Within r²SCAN, NbYO$_4$ (P2/c, no. 13) is found to have a specific heat at constant volume at 298 K of 0.460 J g⁻¹ K⁻¹.

Within r2SCAN+U, CoBF$_5$ (C2/c, no. 15) is found to have a specific heat at constant volume at 298 K of 0.763 J g⁻¹ K⁻¹.

Within r²SCAN, ZrPbO$_3$ (Cm, no. 8) is found to have a specific heat at constant volume at 298 K of 0.301 J g⁻¹ K⁻¹.

Mn$_2$CuCaBa$_2$F$_{14}$ (C2/c, no. 15) was studied in r2SCAN+U, where its specific heat at constant volume at 298 K equals 0.569 J g⁻¹ K⁻¹.